When ethanol adsorbed on amorphous Si3N4, surface groups: 4.3 NH2/nm² + 4.3 NH/nm² (1.16 nm² surface unit cell) is calculated with rev-vdW-DF2//r²SCAN+rVV10 (remark: not checked against measurements; one patch of a glass that a learned potential made; the slab has a lower form), the molecular adsorption energy (negative if bound) is -0.81 eV.
We ran HSE06-D3(BJ)//r²SCAN+rVV10 on (cyclopentadienyl)tris(dimethylamido)hafnium adsorbed on a full inhibitor layer of butyltrihydroxysilane (bound by Si(nBu)(OH)3 + OH* → SiC4H11O3* + H2O; 4.2 per nm²), less one molecule per cell, on a-HfO2 (6.7 OH/nm²) (1.19 nm² surface unit cell) (remark: not checked against measurements; includes a rearrangement of the surface; one patch of a glass that a learned potential made; the reference layer relaxed to a lower form) and found that its molecular adsorption energy (negative if bound) is -0.91 eV.